Calculated properties

ZrHf₃N₂ (Amm2), pressure: 5 GPa by r2SCAN → distance from zirconium to the furthest atom in its first coordination sphere 2.263 Å, ΔV/V0 -2.337 %